Relaxed structures from a DFT study of vanadium (V, which isn't a vacancy) on Zn's site in MgZnSe2 (P-4m2)

They can include metastable forms and reference structures, such as a clean host or a free molecule. Learned potentials proposed many of the starting structures, and made any amorphous part.

A periodic cell (Mg12Se24VZn11, charge +3), relaxed in r2SCAN+rVV10 with forces of up to 0.11 eV/Å left:
48
Lattice="-4.0806 -8.1612 -5.8158 4.0806 -8.1612 5.8158 -8.1612 4.0806 5.8158" pbc="T T T"
V -2.05 -6.119 -2.901
Zn -6.278 -6.111 -2.771
Se -2.042 -8.077 -1.666
Se -2.053 -4.174 -1.647
Se -2.041 -12.255 -1.506
Se -6.114 -8.184 -1.544
Se -6.1 -4.039 -1.521
Mg -4.145 -8.141 0.036
Mg -8.173 -4.126 -0.049
Mg -4.145 -4.124 0.072
Se -4.057 -10.19 1.496
Se -0.022 -10.214 1.537
Se -8.143 -6.103 1.521
Se -4.091 -2.048 1.51
Se -0.045 -2.043 1.523
Se 0.102 -14.287 1.647
Se -4.056 -6.141 1.553
Se -0.02 -6.132 1.565
Se -8.277 -2.026 1.661
Zn -6.118 -10.191 2.832
Zn -10.207 -6.305 2.762
Zn -2.074 -10.157 2.909
Zn -6.103 -6.146 2.904
Zn -2.082 -2.085 2.927
Zn -2.043 -6.131 2.966
Zn -5.961 -2.042 3.059
Se -6.091 -12.203 4.251
Se -6.116 -8.188 4.26
Se -2.041 -8.176 4.329
Se 2.052 -8.138 4.322
Se -6.155 -4.113 4.286
Se -2.065 -4.089 4.306
Se -6.14 0.038 4.279
Mg -8.103 4.005 5.75
Mg -0.002 -8.158 5.828
Mg -8.127 -8.093 5.754
Mg -4.107 -8.085 5.763
Mg -4.098 -4.075 5.819
Mg -0.023 -4.059 5.804
Mg -4.083 -0.001 5.808
Mg -8.115 -4.059 5.871
Mg -8.105 -0.042 5.867
Se 0.027 -6.105 7.318
Se -4.094 -2.032 7.322
Se -4.054 -6.129 7.36
Zn -6.111 -5.935 8.601
Zn -1.991 -6.086 8.709
Zn -6.102 -2.036 8.709

A periodic cell (Mg12Se24VZn11, charge +1, net moment 2 μB), relaxed in r2SCAN+rVV10:
48
Lattice="-4.0806 -8.1612 -5.8158 4.0806 -8.1612 5.8158 -8.1612 4.0806 5.8158" pbc="T T T"
Zn -6.17 -6.118 -2.861
V -2.043 -6.119 -2.905
Se -2.048 -8.169 -1.551
Se -2.043 -12.244 -1.524
Se -6.126 -8.168 -1.529
Se -6.12 -4.065 -1.523
Se -2.047 -4.072 -1.544
Mg -4.116 -8.16 0.021
Mg -8.165 -4.104 -0.016
Mg -4.113 -4.086 0.029
Se 0 -14.279 1.536
Se -4.075 -10.201 1.519
Se -0.015 -10.201 1.524
Se -8.153 -6.121 1.525
Se -4.075 -6.125 1.53
Se -0.007 -6.124 1.534
Se -8.16 -2.035 1.547
Se -4.084 -2.037 1.522
Se -0.022 -2.04 1.521
Zn -10.207 -6.184 2.849
Zn -6.119 -10.202 2.888
Zn -2.055 -10.187 2.909
Zn -6.113 -6.131 2.909
Zn -2.043 -6.123 2.919
Zn -2.054 -2.051 2.918
Zn -6.065 -2.042 2.963
Se -6.113 -12.233 4.282
Se -6.115 -8.17 4.282
Se -2.038 -8.164 4.296
Se 2.037 -8.156 4.296
Se -6.12 -4.093 4.292
Se -2.043 -4.083 4.288
Se -6.119 0.011 4.291
Mg -0.004 -8.155 5.82
Mg -8.153 -8.13 5.787
Mg -4.081 -8.126 5.797
Mg -8.138 -4.074 5.832
Mg -4.074 -4.075 5.818
Mg -0.008 -4.074 5.811
Mg -8.135 -0.01 5.835
Mg -4.079 -0.006 5.822
Se -4.07 -6.115 7.347
Se 0.01 -6.113 7.338
Se -4.084 -2.041 7.344
Zn -6.123 -6.059 8.674
Zn -2.025 -6.113 8.723
Zn -6.118 -2.04 8.718
Mg -4.07 -4.108 11.603

A periodic cell (Mg12Se24VZn11, charge -1, net moment 4 μB), relaxed in r2SCAN+rVV10:
48
Lattice="-4.0806 -8.1612 -5.8158 4.0806 -8.1612 5.8158 -8.1612 4.0806 5.8158" pbc="T T T"
Zn -2.026 -10.171 -2.857
Zn -6.194 -6.134 -2.932
Se -2.04 -12.244 -1.527
Se -6.136 -8.162 -1.51
Se -2.045 -8.179 -1.466
Se -6.132 -4.093 -1.541
Se -2.035 -4.05 -1.481
Mg -0.001 -12.26 0.013
Mg -4.082 -8.162 0.001
Mg -0.007 -8.163 -0.003
Mg -8.164 -8.149 0.022
Mg -8.153 -4.061 0.001
Mg -4.079 -4.078 -0.02
Mg -0.006 -4.073 -0.003
Se -0.15 -14.289 1.476
Se -4.096 -10.21 1.533
Se -0.006 -10.207 1.526
Se -8.156 -6.105 1.538
Se -4.087 -6.113 1.528
Se 0.011 -6.116 1.525
Se -7.986 -2.031 1.471
Se -4.003 -2.04 1.521
Se 0.043 -2.037 1.534
V -10.184 -2.033 2.756
Zn -6.122 -10.207 2.924
Zn -2.044 -10.208 2.904
Zn 2.015 -10.223 2.941
Zn -6.117 -6.107 2.915
Zn -2.032 -6.113 2.891
Zn 2.04 -6.121 2.916
Zn -6.033 -2.035 2.898
Zn -1.987 -2.03 2.909
Se -6.135 -12.245 4.302
Se -6.125 -8.157 4.287
Se -2.043 -8.15 4.269
Se 2.022 -8.159 4.284
Se -6.107 -4.074 4.304
Se -2.036 -4.08 4.29
Se -6.111 0 4.305
Mg -4.079 -8.172 5.813
Mg -0.014 -8.166 5.814
Mg 4.055 -8.155 5.821
Mg -4.075 -4.088 5.826
Mg 0.003 -4.087 5.818
Se -4.117 -6.127 7.342
Se -0.086 -6.126 7.336
Se -4.078 -2.042 7.349
Zn -2.096 -6.127 8.736

A periodic cell (Mg12Se24VZn11, charge -3, net moment 4 μB), relaxed in r2SCAN+rVV10 with forces of up to 0.10 eV/Å left:
48
Lattice="-4.0806 -8.1612 -5.8158 4.0806 -8.1612 5.8158 -8.1612 4.0806 5.8158" pbc="T T T"
Zn -6.052 -6.125 -2.951
V -1.897 -6.16 -2.375
Se -2.079 -8.581 -1.57
Se -6.067 -8.191 -1.582
Se -6.086 -4.068 -1.562
Se -2.139 -3.751 -1.552
Se -1.909 -12.312 -1.442
Mg -3.996 -8.053 -0.1
Mg -4.002 -12.183 -0.003
Mg -8.118 -4.096 -0.035
Mg -4.043 -4.004 0.035
Mg -12.136 -4.1 0.112
Se 0.012 -10.032 1.434
Se 0.05 -2.229 1.395
Se -8.311 -2.072 1.366
Se -4.055 -10.123 1.518
Se -8.067 -6.182 1.452
Se -4.015 -6.105 1.548
Se 0.111 -14.303 1.636
Se -4.125 -2.041 1.611
Se 0.075 -6.115 1.683
Zn -2.006 -2.054 2.737
Zn -10.166 -6.363 2.769
Zn -6.084 -10.199 2.912
Zn -1.97 -10.169 2.88
Zn -6.066 -6.143 2.916
Zn -1.987 -6.104 2.967
Zn -7.438 -2.059 3.693
Se -6.066 0.064 4.248
Se -6.1 -12.247 4.258
Se -6.089 -8.174 4.296
Se -1.968 -8.156 4.327
Se -6.06 -4.166 4.288
Se -1.964 -4.033 4.303
Se 2.139 -8.114 4.383
Mg -8.24 -3.815 5.628
Mg -8.246 -0.276 5.601
Mg -4.044 -0.033 5.719
Mg -4.03 -8.187 5.822
Mg -4.048 -4.064 5.765
Mg 0.074 -8.241 5.894
Mg -8.048 -8.164 5.959
Se -4.04 -6.092 7.289
Se 0.041 -6.086 7.303
Se -4.051 -2.036 7.327
Zn -6.122 -5.935 8.649
Zn -2.01 -6.12 8.695
Zn -6.046 -2.056 8.811

A periodic cell (Mg12Se24VZn11, charge -2, net moment 5 μB), relaxed in r2SCAN+rVV10 with forces of up to 0.17 eV/Å left:
48
Lattice="-4.0806 -8.1612 -5.8158 4.0806 -8.1612 5.8158 -8.1612 4.0806 5.8158" pbc="T T T"
Zn -6.366 -6.087 -2.794
Se -2.014 -8.091 -1.625
Se -2.072 -4.151 -1.626
Se -1.936 -12.245 -1.473
Se -6.138 -8.191 -1.479
Se -6.285 -4.052 -1.418
Mg -4.002 -8.149 -0.072
Mg -4.084 -4.079 -0.097
Mg -0.084 -4.096 -0.055
Mg -4.011 -12.266 0.003
Mg -0.034 -8.166 -0.049
Mg -8.158 -8.148 0.052
Mg -12.108 -3.994 0.142
Mg -8.399 -3.96 0.161
Se -4.078 -10.193 1.489
Se -8.138 -6.104 1.526
Se -4.032 -6.104 1.478
Se 0.027 -6.128 1.524
Se -3.927 -2.063 1.498
Se 0.072 -2.079 1.519
Se -0.416 -14.26 1.557
Se -0.053 -10.166 1.55
Se -7.762 -2.001 1.555
V -10.208 -2.045 2.297
Zn -6.077 -6.089 2.846
Zn -6.128 -10.201 2.863
Zn -2.014 -6.147 2.904
Zn -1.934 -2.038 2.902
Zn -2.082 -10.212 2.958
Zn 1.975 -10.207 2.984
Zn -10.153 -6.11 2.97
Zn 2.044 -6.129 2.974
Zn -5.871 -2.033 2.987
Se -6.164 -12.249 4.205
Se -6.116 -8.138 4.19
Se -2.111 -8.147 4.328
Se -6.062 -4.109 4.323
Se -1.987 -4.093 4.295
Se -6.103 0.022 4.348
Se 2.092 -8.159 4.356
Mg -0.01 -8.173 5.801
Mg -4.029 -4.114 5.832
Mg -4.23 -8.234 5.907
Mg -7.989 -8.219 5.95
Se -4.177 -6.129 7.342
Se -0.146 -6.143 7.329
Se -4.109 -2.059 7.332
Zn -2.158 -6.151 8.703

A periodic cell (Mg12Se24VZn11, net moment 3 μB), relaxed in r2SCAN+rVV10:
48
Lattice="-4.0806 -8.1612 -5.8158 4.0806 -8.1612 5.8158 -8.1612 4.0806 5.8158" pbc="T T T"
Zn -2.041 -10.214 -2.894
Zn -6.171 -6.139 -2.914
Se -6.123 -4.089 -1.554
Se -2.046 -12.252 -1.517
Se -6.151 -8.169 -1.518
Se -2.082 -8.192 -1.488
Se -2.078 -4.049 -1.495
Mg -0.012 -12.253 0.013
Mg -4.122 -8.16 0.019
Mg -0.017 -8.166 0.003
Mg -8.145 -4.112 -0.037
Mg -4.117 -4.08 0.012
Mg -0.018 -4.067 0.001
Mg -0.019 0.005 0.013
Se -7.971 -2.032 1.413
Se -0.055 -14.287 1.544
Se -4.093 -10.206 1.533
Se -0.006 -10.203 1.523
Se -8.162 -6.114 1.539
Se -4.091 -6.117 1.536
Se 0.004 -6.114 1.515
Se -4.037 -2.035 1.526
Se 0.01 -2.039 1.532
V -10.084 -2.042 2.827
Zn -6.124 -10.203 2.915
Zn -2.045 -10.199 2.9
Zn 2.028 -10.192 2.915
Zn -6.122 -6.121 2.921
Zn -2.032 -6.108 2.89
Zn 2.037 -6.121 2.909
Zn -6.033 -2.034 2.937
Zn -2.017 -2.046 2.917
Se -6.137 -12.237 4.304
Se -6.13 -8.165 4.301
Se 2.034 -8.154 4.292
Se -2.017 -8.147 4.258
Se -6.126 -4.078 4.3
Se -2.046 -4.085 4.294
Se -6.131 0.01 4.297
Mg -0.005 -8.16 5.816
Mg -4.051 -8.121 5.766
Mg -4.085 -4.079 5.823
Mg -0.009 -4.079 5.818
Mg -4.099 0.003 5.833
Se -4.096 -6.121 7.343
Se -0.039 -6.121 7.337
Se -4.084 -2.041 7.349
Zn -2.063 -6.11 8.728

A periodic cell (Mg12Se24VZn11, charge +2, net moment 1 μB), relaxed in r2SCAN+rVV10 with forces of up to 0.13 eV/Å left:
48
Lattice="-4.0806 -8.1612 -5.8158 4.0806 -8.1612 5.8158 -8.1612 4.0806 5.8158" pbc="T T T"
V -2.051 -6.117 -2.905
Zn -6.225 -6.115 -2.801
Se -2.048 -8.122 -1.653
Se -2.055 -4.118 -1.639
Se -2.039 -12.247 -1.518
Se -6.117 -8.184 -1.528
Se -6.111 -4.045 -1.508
Mg -4.119 -8.143 0.025
Mg 0.018 -8.145 0.026
Mg -8.178 -4.097 -0.026
Mg -4.115 -4.11 0.048
Se -4.061 -10.191 1.502
Se -0.023 -10.208 1.518
Se -8.139 -6.108 1.512
Se -4.06 -6.132 1.543
Se -0.02 -6.131 1.546
Se -4.088 -2.047 1.519
Se -0.034 -2.043 1.508
Se 0.042 -14.28 1.633
Se -8.22 -2.028 1.649
Zn -10.2 -6.237 2.796
Zn -6.118 -10.191 2.853
Zn -2.061 -10.173 2.909
Zn -6.106 -6.139 2.906
Zn -2.061 -2.069 2.917
Zn -2.042 -6.128 2.951
Zn -6.02 -2.046 3.018
Se -6.102 -12.212 4.264
Se -6.117 -8.18 4.271
Se -2.042 -8.174 4.321
Se 2.045 -8.149 4.309
Se -6.141 -4.11 4.298
Se -2.052 -4.084 4.3
Se -6.129 0.024 4.294
Mg -0.002 -8.157 5.831
Mg -8.135 -8.126 5.773
Mg -4.103 -8.118 5.783
Mg -4.085 -4.077 5.817
Mg -0.013 -4.067 5.809
Mg -8.135 -0.034 5.84
Mg -4.079 -0.006 5.817
Se -4.054 -6.125 7.346
Se 0.019 -6.107 7.335
Se -4.09 -2.039 7.332
Zn -6.115 -6.002 8.629
Zn -2.011 -6.103 8.721
Zn -6.111 -2.039 8.713
Mg -4.04 -4.118 11.586

A periodic cell (Mg12Se24VZn11, charge -1, net moment 4 μB), relaxed in r2SCAN+rVV10 with forces of up to 0.14 eV/Å left:
48
Lattice="-4.0806 -8.1612 -5.8158 4.0806 -8.1612 5.8158 -8.1612 4.0806 5.8158" pbc="T T T"
Zn -2.087 -10.327 -2.971
Zn -6.117 -6.121 -3.01
Se -6.168 -8.162 -1.583
Se -6.148 -4.083 -1.583
Se -2.077 -3.973 -1.569
Se -2.029 -12.308 -1.531
Se -2.159 -8.467 -1.416
Mg -4.094 -4.062 -0.07
Mg -0.036 -16.291 0.027
Mg -0.005 -12.267 0.04
Mg -4.19 -8.202 0.009
Mg -8.166 -4.049 -0.031
Se -0.009 -2.097 1.441
Se -8.084 -1.993 1.433
Se -4.135 -10.229 1.545
Se -0.012 -10.139 1.456
Se -8.176 -6.113 1.494
Se -4.098 -6.114 1.476
Se 0 -6.119 1.51
Se -4.055 -2.036 1.481
Se 0.043 -14.292 1.557
Zn -6.112 -2.029 2.839
Zn -6.165 -10.208 2.922
Zn -2.033 -10.196 2.855
Zn 2.001 -10.152 2.87
Zn -6.129 -6.115 2.88
Zn -2.046 -6.116 2.857
Zn -2.015 -2.042 2.85
V -10.015 -2.199 3.128
Se -2.053 -8.147 4.237
Se -6.113 -4.07 4.24
Se -2.046 -4.075 4.247
Se -6.125 0.003 4.244
Se -6.161 -12.24 4.295
Se -6.151 -8.147 4.27
Se 2.027 -8.146 4.283
Mg -8.211 -3.999 5.694
Mg -8.212 -0.069 5.705
Mg -0.027 -8.153 5.783
Mg -4.088 -8.128 5.772
Mg -4.086 -4.068 5.772
Mg -0.009 -4.066 5.775
Mg -4.106 0.013 5.776
Se -4.094 -6.088 7.309
Se -0.043 -6.107 7.299
Se -4.097 -2.032 7.306
Zn -2.064 -6.105 8.709
Zn -6.13 -2.066 8.705

A periodic cell (Mg12Se24VZn11, charge -1, net moment 4 μB), relaxed in r2SCAN+rVV10 with forces of up to 0.13 eV/Å left:
48
Lattice="-4.0806 -8.1612 -5.8158 4.0806 -8.1612 5.8158 -8.1612 4.0806 5.8158" pbc="T T T"
Zn -6.277 -6.066 -2.862
Se -2.072 -4.145 -1.564
Se -2.058 -12.263 -1.542
Se -2.026 -8.222 -1.514
Se -6.13 -8.148 -1.52
Se -6.216 -4.054 -1.46
Mg -4.077 -12.247 0.008
Mg -0.038 -12.225 -0.006
Mg -8.147 -8.148 0.023
Mg -4.06 -8.149 -0.027
Mg -4.086 -4.075 -0.041
Mg -0.059 -4.076 -0.039
Mg -12.175 -4.026 0.076
Mg -8.28 -4.026 0.108
Se -0.27 -14.232 1.497
Se -4.092 -10.192 1.517
Se -0.016 -10.193 1.536
Se -4.068 -6.112 1.519
Se 0.02 -6.116 1.511
Se 0.039 -2.051 1.512
Se -7.914 -1.99 1.513
Se -3.981 -2.043 1.516
Se -8.122 -6.128 1.55
V -10.217 -2.19 2.597
Zn -6.121 -10.198 2.913
Zn -2.059 -10.223 2.917
Zn 2.044 -6.154 2.923
Zn -10.178 -6.128 2.914
Zn -6.087 -6.118 2.927
Zn -2.016 -6.112 2.885
Zn -5.969 -2.001 2.94
Zn -1.966 -2.026 2.906
Zn 2.001 -10.234 2.975
Se -6.138 -12.243 4.261
Se -6.109 -8.168 4.32
Se 2.082 -8.173 4.315
Se -2.009 -8.15 4.263
Se -6.084 -4.071 4.303
Se -2.027 -4.078 4.288
Se -6.111 0.027 4.336
Mg -4.025 -8.156 5.812
Mg 0.023 -8.165 5.812
Mg -8.16 -4.082 5.801
Mg -4.058 -4.086 5.83
Se -4.142 -6.122 7.342
Se -0.11 -6.128 7.334
Se -4.078 -2.04 7.345
Zn -2.123 -6.132 8.726

A periodic cell (Mg12Se24VZn11, charge -1, net moment 4 μB), relaxed in r2SCAN+rVV10:
48
Lattice="-4.0806 -8.1612 -5.8158 4.0806 -8.1612 5.8158 -8.1612 4.0806 5.8158" pbc="T T T"
Mg -4.093 -8.146 -5.778
Zn -6.07 -6.138 -2.961
Zn -2.045 -10.209 -2.868
Se -6.105 -4.106 -1.552
Se -2.029 -12.26 -1.508
Se -6.126 -8.157 -1.513
Se -2.088 -8.263 -1.418
Se -2.075 -3.987 -1.44
Mg -0.002 -12.278 0.046
Mg -4.068 -12.247 0.015
Mg -4.112 -8.177 0.043
Mg -8.163 -8.148 0.01
Mg -0.017 -8.125 -0.023
Mg -8.146 -4.095 -0.043
Mg -4.102 -4.062 0.026
Se -7.975 -2.042 1.398
Se 0.046 -14.297 1.545
Se 0.011 -10.185 1.511
Se -8.163 -6.109 1.537
Se -4.084 -6.116 1.547
Se 0.016 -6.113 1.545
Se 0.035 -2.063 1.523
Se -4.092 -10.222 1.565
Se -4.019 -2.03 1.56
Zn -6.128 -10.211 2.938
Zn -2.014 -10.216 2.904
Zn 2.022 -10.199 2.934
Zn -6.124 -6.114 2.921
Zn -2.024 -6.115 2.905
Zn 2.044 -6.125 2.928
Zn -6.08 -2.032 2.911
Zn -1.978 -2.036 2.92
V -9.974 -2.052 2.983
Se -6.144 -12.257 4.297
Se -6.135 -8.158 4.297
Se -2.014 -8.156 4.27
Se 2.043 -8.151 4.303
Se -6.108 -4.077 4.3
Se -2.028 -4.084 4.307
Se -6.111 0.006 4.297
Mg -4.064 -8.153 5.78
Mg 0.005 -8.173 5.829
Mg -4.077 -4.086 5.828
Mg -8.177 -0.026 5.789
Se -4.094 -6.13 7.342
Se -0.009 -6.128 7.346
Se -4.079 -2.037 7.348
Zn -2.047 -6.128 8.719

A periodic cell (Mg24Se48VZn23, charge +1, net moment 2 μB), relaxed in r2SCAN+rVV10:
96
Lattice="0 8.1612 11.6317 8.1612 -12.2419 0 8.1612 12.2419 0" pbc="T T T"
Mg 8.167 4.084 0
Mg 12.239 4.086 0
Se 8.172 -10.202 1.544
Se 8.155 -6.122 1.529
Se 4.089 -2.036 1.528
Se 8.164 -2.038 1.528
Se 12.238 -2.037 1.527
Se 8.16 2.04 1.523
Se 12.245 2.042 1.523
Se 4.089 6.12 1.529
Se 8.165 6.122 1.525
Se 12.238 6.123 1.525
Se 8.153 10.206 1.526
Se 4.068 2.042 1.551
Zn 6.11 -6.112 2.903
Zn 10.203 -6.059 2.861
Zn 6.132 -2.051 2.905
Zn 10.201 -2.038 2.905
V 2.035 2.043 2.916
Zn 10.203 2.039 2.917
Zn 14.229 2.041 2.947
Zn 6.134 6.131 2.904
Zn 10.202 6.121 2.905
Zn 10.201 10.144 2.854
Zn 6.11 10.192 2.903
Zn 6.179 2.041 2.95
Se 6.121 -4.082 4.285
Se 10.201 -4.083 4.293
Se 2.038 0.005 4.264
Se 6.113 -0.006 4.283
Se 10.2 -0.003 4.29
Se 14.289 -0.005 4.283
Se 2.041 4.079 4.268
Se 6.116 4.088 4.285
Se 10.202 4.083 4.288
Se 14.289 4.087 4.284
Se 6.122 8.163 4.285
Se 10.2 8.17 4.288
Mg 8.154 -4.075 5.813
Mg 4.108 -0.002 5.838
Mg 8.164 0 5.821
Mg 12.237 0 5.82
Mg 4.112 4.081 5.842
Mg 8.166 4.088 5.824
Mg 12.238 4.088 5.823
Mg 16.291 4.081 5.843
Mg 4.086 8.166 5.812
Mg 8.155 8.157 5.813
Mg 12.246 8.158 5.812
Mg 8.129 12.24 5.84
Se 8.173 -6.116 7.337
Se 8.162 -2.041 7.342
Se 4.071 2.037 7.343
Se 8.157 2.041 7.345
Se 12.248 2.041 7.344
Se 4.071 6.126 7.336
Se 8.16 6.128 7.348
Se 12.245 6.128 7.347
Se 4.084 10.2 7.341
Se 8.171 10.198 7.335
Se 12.23 10.199 7.333
Se 8.169 14.28 7.342
Zn 6.117 -2.04 8.708
Zn 10.204 -2.041 8.71
Zn 6.122 2.036 8.728
Zn 10.203 2.045 8.72
Zn 2.042 6.119 8.726
Zn 6.117 6.123 8.719
Zn 10.203 6.124 8.726
Zn 14.287 6.125 8.72
Zn 6.125 10.199 8.714
Zn 10.201 10.2 8.726
Zn 6.121 14.278 8.73
Zn 10.201 14.28 8.739
Se 6.12 -0.013 10.107
Se 10.204 -0.007 10.104
Se 2.04 4.083 10.107
Se 6.12 4.082 10.097
Se 10.201 4.08 10.106
Se 14.282 4.082 10.098
Se 2.044 8.169 10.106
Se 6.122 8.168 10.107
Se 10.203 8.165 10.104
Se 14.282 8.174 10.103
Se 6.125 12.23 10.11
Se 10.204 12.238 10.105
Mg 8.164 0.033 11.605
Mg 4.084 4.075 11.625
Mg 8.158 4.092 11.625
Mg 12.243 4.093 11.625
Mg 4.082 8.134 11.609
Mg 8.166 8.158 11.629
Mg 12.239 8.16 11.63
Mg 4.081 12.274 11.608
Mg 8.157 16.315 11.624
Mg 8.162 20.372 11.601

A periodic cell (Mg24Se48VZn23, net moment 3 μB), relaxed in r2SCAN+rVV10:
96
Lattice="0 8.1612 11.6317 8.1612 -12.2419 0 8.1612 12.2419 0" pbc="T T T"
Mg 8.147 -8.172 0.006
Mg 4.077 -4.079 0.003
Mg 12.237 -4.083 0.003
Mg 16.308 0.002 0.008
Se 4.262 2.042 1.439
Se 8.105 -10.206 1.545
Se 8.163 -6.125 1.525
Se 4.072 -2.033 1.532
Se 8.162 -2.041 1.522
Se 12.243 -2.04 1.525
Se 8.215 2.041 1.516
Se 12.229 2.036 1.514
Se 4.077 6.112 1.527
Se 8.161 6.117 1.52
Se 12.241 6.118 1.522
Se 8.161 10.199 1.527
V 2.141 2.039 2.806
Zn 6.12 -6.127 2.904
Zn 10.198 -6.119 2.915
Zn 6.122 -2.043 2.902
Zn 10.202 -2.037 2.904
Zn 6.22 2.039 2.926
Zn 10.22 2.035 2.916
Zn 14.237 2.03 2.911
Zn 6.122 6.118 2.9
Zn 10.201 6.112 2.901
Zn 6.121 10.199 2.907
Zn 10.196 10.194 2.922
Se 6.119 -4.084 4.284
Se 10.201 -4.074 4.285
Se 2.023 -0.013 4.302
Se 6.116 -0.003 4.286
Se 10.193 -0.002 4.292
Se 14.264 -0.006 4.292
Se 2.024 4.092 4.299
Se 6.117 4.079 4.285
Se 10.197 4.076 4.287
Se 14.265 4.077 4.286
Se 10.204 8.146 4.285
Se 6.117 8.156 4.285
Mg 8.159 -4.084 5.813
Mg 4.069 -0.004 5.814
Mg 8.154 -0.006 5.818
Mg 12.229 -0.004 5.821
Mg 4.07 4.088 5.812
Mg 8.159 4.077 5.811
Mg 12.233 4.079 5.814
Mg 16.304 4.088 5.807
Mg 4.077 8.162 5.814
Mg 8.161 8.157 5.808
Mg 12.242 8.157 5.814
Mg 8.144 12.241 5.814
Se 8.156 -6.121 7.344
Se 8.163 -2.045 7.343
Se 4.081 2.043 7.332
Se 8.162 2.038 7.338
Se 12.237 2.039 7.344
Se 4.078 6.123 7.344
Se 8.169 6.114 7.33
Se 12.244 6.116 7.341
Se 4.079 10.199 7.348
Se 8.159 10.196 7.334
Se 12.246 10.198 7.339
Se 8.166 14.291 7.323
Zn 6.121 -2.043 8.721
Zn 10.201 -2.045 8.728
Zn 6.119 2.038 8.715
Zn 10.197 2.034 8.727
Zn 2.036 6.123 8.724
Zn 6.128 6.106 8.705
Zn 10.203 6.117 8.718
Zn 14.281 6.121 8.725
Zn 6.126 10.197 8.717
Zn 10.201 10.2 8.713
Zn 6.13 14.296 8.703
Zn 10.201 14.284 8.71
Se 6.12 -0.001 10.097
Se 10.201 -0.008 10.117
Se 2.041 4.079 10.101
Se 6.115 4.076 10.101
Se 10.199 4.078 10.104
Se 14.277 4.08 10.106
Se 6.141 8.143 10.078
Se 2.038 8.162 10.119
Se 10.203 8.159 10.095
Se 14.28 8.161 10.104
Se 10.209 12.244 10.091
Se 6.145 12.257 10.073
Mg 8.155 4.076 11.63
Mg 4.111 8.134 11.595
Mg 8.165 8.159 11.625
Mg 12.237 8.158 11.626
Mg 8.171 12.243 11.622
Mg 12.242 12.239 11.626
Mg 4.116 12.269 11.59
Mg 8.16 16.324 11.629

A periodic cell (Mg24Se48VZn23, charge +2, net moment 1 μB), relaxed in r2SCAN+rVV10:
96
Lattice="0 8.1612 11.6317 8.1612 -12.2419 0 8.1612 12.2419 0" pbc="T T T"
Mg 8.166 4.086 0.009
Mg 12.236 4.089 0.009
Se 8.148 -6.132 1.516
Se 4.099 -2.023 1.518
Se 8.165 -2.048 1.523
Se 12.239 -2.045 1.522
Se 8.157 2.036 1.526
Se 12.246 2.04 1.527
Se 4.099 6.112 1.517
Se 8.169 6.128 1.526
Se 12.238 6.13 1.528
Se 8.146 10.219 1.515
Se 8.212 -10.195 1.62
Se 4.025 2.041 1.626
Zn 10.204 -6.012 2.81
Zn 10.202 10.094 2.804
Zn 6.103 -6.103 2.899
Zn 6.144 -2.061 2.901
Zn 10.202 -2.036 2.899
V 2.035 2.042 2.917
Zn 10.201 2.043 2.929
Zn 6.144 6.14 2.899
Zn 10.203 6.117 2.907
Zn 6.1 10.182 2.898
Zn 6.232 2.04 3.005
Zn 14.171 2.04 3.005
Se 2.041 0.046 4.194
Se 2.035 4.034 4.202
Se 6.121 -4.082 4.286
Se 10.203 -4.089 4.287
Se 6.108 -0.018 4.291
Se 10.2 -0.006 4.285
Se 14.291 -0.019 4.291
Se 6.113 4.098 4.294
Se 10.202 4.088 4.295
Se 14.293 4.099 4.295
Se 6.125 8.162 4.284
Se 10.203 8.175 4.288
Mg 8.157 -4.079 5.808
Mg 8.171 0.003 5.822
Mg 12.228 0.003 5.822
Mg 8.171 4.088 5.835
Mg 12.232 4.087 5.835
Mg 4.088 8.163 5.807
Mg 8.157 8.158 5.813
Mg 12.247 8.157 5.813
Mg 4.12 0.014 5.858
Mg 4.126 4.063 5.864
Mg 16.274 4.064 5.872
Mg 8.115 12.254 5.859
Se 8.177 -6.118 7.334
Se 8.159 -2.042 7.331
Se 8.154 2.038 7.343
Se 12.249 2.036 7.344
Se 4.069 6.121 7.331
Se 8.165 6.132 7.345
Se 12.244 6.131 7.346
Se 4.087 10.198 7.33
Se 8.177 10.204 7.331
Se 12.228 10.205 7.329
Se 4.07 2.036 7.365
Se 8.169 14.274 7.367
Zn 6.12 -2.035 8.702
Zn 10.204 -2.037 8.687
Zn 6.135 2.041 8.74
Zn 10.201 2.055 8.708
Zn 2.044 6.109 8.724
Zn 6.123 6.119 8.71
Zn 10.204 6.124 8.73
Zn 14.284 6.12 8.715
Zn 6.123 10.204 8.705
Zn 10.203 10.2 8.734
Zn 6.104 14.281 8.743
Zn 10.201 14.282 8.762
Se 6.114 -0.016 10.113
Se 10.204 -0.01 10.086
Se 2.042 4.09 10.114
Se 6.115 4.087 10.1
Se 10.202 4.076 10.103
Se 14.289 4.086 10.101
Se 2.045 8.175 10.088
Se 6.12 8.171 10.101
Se 10.204 8.166 10.108
Se 14.287 8.178 10.1
Se 6.126 12.225 10.116
Se 10.202 12.236 10.113
Mg 8.174 0.043 11.578
Mg 4.086 4.075 11.622
Mg 8.159 4.091 11.611
Mg 12.243 4.092 11.612
Mg 0.013 8.125 11.578
Mg 4.075 8.127 11.582
Mg 8.165 8.152 11.628
Mg 12.241 8.156 11.629
Mg 4.068 12.285 11.583
Mg 8.157 16.315 11.621
